{"compound": "methylated amorphous SiO2 (a model of SiOCH), with 2.8 Si-CH3 and 1.4 OH per nm²", "system": "reaction O-H* + BuCHCH2 → O-(BuCHCH2·H)* (BuCHCH2 = 1-hexene), 1.45 nm² cell, gas at 10 Pa", "method": "transition-state theory on optB88-vdW//r²SCAN+rVV10", "remark": "r2SCAN+rVV10 missed its lab check on sticking probabilities; one patch of a glass that a learned potential made; the slab may have a lower form", "log10 of the net rate per site in s⁻¹, ignoring competing reactions (150 °C)": -11.7, "log10 of the net rate per site in s⁻¹, ignoring competing reactions (250 °C)": -9.7, "log10 of the net rate per site in s⁻¹, ignoring competing reactions (350 °C)": -8.4, "log10 of the net rate per site in s⁻¹, ignoring competing reactions (450 °C)": -7.6}